First-principles data

PbCs2GeI6 in No. 123, at 1.5 gigapascals by PBE+D3(BJ) => calculated minimum direct band gap 0.598 eV